Ir(C₂H₄)* on Ir(100) | rev-vdW-DF2 (remark: this method missed its lab check) | formation energy relative to Ir(s), CH₄(g) and H₂(g): 1.27 eV
OH adsorbed on Rh(111) precovered with 1.3 acac per nm², 1.57 nm² cell, acac: acetylacetonate | r2SCAN+rVV10//rev-vdW-DF2 (remark: the same calculation in rev-vdW-DF2 missed its lab check on clean surfaces; the slab's lower magnetic state isn't used) | reaction energy of formation from gaseous H₂O and gaseous H₂: -0.28 eV